{"formula": "Zn3S2Te", "sg": "I-4m2", "xc": "DFT-PBE", "remark": "doubtful", "hole conductivity effective mass (directional harmonic mean) [m₀]": 0.273}
{"formula": "Sn2Pt2S7Se", "sg": "Cm", "case": "-3% uniaxial strain along [100]", "xc": "r2SCAN+D3(BJ)", "hole conductivity effective mass (directional harmonic mean) [m₀]": 0.843, "strain energy [meV per atom]": 1.365, "uniaxial stress σ (positive in tension) [GPa]": -0.590}
{"formula": "LaB2O4Cl", "sg": "P-1", "case": "at 12 GPa", "xc": "DFT-PBEsol", "remark": "doubtful", "hole conductivity effective mass (directional harmonic mean) [m₀]": 2.129}
{"formula": "Mo4Se5S3", "sg": "Cm", "case": "+1% uniaxial strain along [010], other dimensions held", "xc": "LAK", "hole conductivity effective mass (directional harmonic mean) [m₀]": 0.824}
{"formula": "Sn3GeO4", "sg": "Cm", "xc": "rev-vdW-DF2", "hole conductivity effective mass (directional harmonic mean) [m₀]": 0.997}
{"formula": "orthorhombic tridymite (SiO2)", "sg": "C222_1", "xc": "DFT-PBEsol", "remark": "doubtful", "hole conductivity effective mass (directional harmonic mean) [m₀]": 2.388}
{"formula": "cadmium zinc sulfide CdZn4S5", "sg": "I-4m2", "case": "on the lattice of CdZn4Se5", "xc": "DFT (LDA)", "hole conductivity effective mass (directional harmonic mean) [m₀]": 0.298}
{"formula": "TiSi2C3", "sg": "P3m1", "xc": "DFT-PBEsol", "remark": "doubtful", "hole conductivity effective mass (directional harmonic mean) [m₀]": 0.920}
{"formula": "lead magnesium sulfide PbMg3S4", "sg": "R3m", "case": "at 1 GPa", "xc": "DFT-PBE", "remark": "doubtful", "hole conductivity effective mass (directional harmonic mean) [m₀]": 2.221}
{"formula": "Ca2Br3I", "sg": "P-6m2", "xc": "DFT (LDA)", "hole conductivity effective mass (directional harmonic mean) [m₀]": 2.127}
{"formula": "Hf2SnSiO8", "sg": "I-4m2", "xc": "DFT-PBE", "hole conductivity effective mass (directional harmonic mean) [m₀]": 3.099, "C11 [GPa]": 30.76, "C12 [GPa]": 391.9, "C13 [GPa]": 128.8, "C33 [GPa]": 412.1}
{"formula": "ZrSi2O6", "sg": "C222", "xc": "DFT-PBEsol", "remark": "doubtful", "hole conductivity effective mass (directional harmonic mean) [m₀]": 1.905}
{"formula": "indium iodide InI", "sg": "Cmcm", "case": "-0.8% uniaxial strain along [010]", "xc": "DFT-r2SCAN", "hole conductivity effective mass (directional harmonic mean) [m₀]": 0.268, "strain energy [meV per atom]": 0.215, "uniaxial stress σ (positive in tension) [GPa]": -0.206}
{"formula": "TiSiO4", "sg": "Cmmm", "xc": "DFT-r2SCAN", "hole conductivity effective mass (directional harmonic mean) [m₀]": 1.755, "shear modulus (VRH average) [GPa]": 161.1, "Young's modulus (Voigt–Reuss–Hill average) [GPa]": 402.8, "νH": 0.251, "aggregate compressional wave velocity VP [km/s]": 10.66}
{"formula": "Ga4Te2SeS", "sg": "Pm", "xc": "DFT-PBE", "hole conductivity effective mass (directional harmonic mean) [m₀]": 0.833}
{"formula": "Ga4TeSe2S", "sg": "Cm", "xc": "revPBE", "hole conductivity effective mass (directional harmonic mean) [m₀]": 0.400}
{"formula": "β-BiI", "sg": "C2/m", "case": "+0.5% uniaxial strain along [100]", "xc": "PBE+D3(BJ)", "hole conductivity effective mass (directional harmonic mean) [m₀]": 0.644, "strain energy [meV per atom]": 0.041, "uniaxial stress σ (positive in tension) [GPa]": 0.070}
{"formula": "yttrium lutetium oxide YLuO3", "sg": "P3m1", "case": "+3% biaxial strain in the (0001) plane, other dimensions held", "xc": "DFT-PBE", "hole conductivity effective mass (directional harmonic mean) [m₀]": 0.907, "strain energy [meV per atom]": 26.21, "avg. in-plane stress (+ = tension) [GPa]": 9.997}
{"formula": "HfZr3O8", "sg": "P-4m2", "case": "-0.8% biaxial strain in the (001) plane", "xc": "DFT-r2SCAN", "remark": "doubtful", "hole conductivity effective mass (directional harmonic mean) [m₀]": 1.259}
{"formula": "yttrium tantalum niobium oxide Y2TaNbO8", "sg": "C2", "xc": "DFT-PBE", "hole conductivity effective mass (directional harmonic mean) [m₀]": 1.840}
{"formula": "scheelite-type NaReO4", "case": "+2.4% biaxial strain in the (001) plane", "xc": "WC", "remark": "doubtful", "hole conductivity effective mass (directional harmonic mean) [m₀]": 3.202}
{"formula": "RbLuS2", "sg": "R-3m", "case": "on the lattice of CsLuS2", "xc": "DFT-PBE", "hole conductivity effective mass (directional harmonic mean) [m₀]": 0.529}
{"formula": "rubidium lithium fluoride RbLiF2", "sg": "C2/c", "case": "-1% uniaxial strain along [100]", "xc": "DFT-PBE", "remark": "doubtful", "hole conductivity effective mass (directional harmonic mean) [m₀]": 8.225}
{"formula": "RbBr2F", "sg": "P4/mmm", "xc": "DFT-PBEsol", "hole conductivity effective mass (directional harmonic mean) [m₀]": 1.643, "C11 [GPa]": 27.28, "C12 [GPa]": 8.95, "C13 [GPa]": 6.81, "C33 [GPa]": 101.3}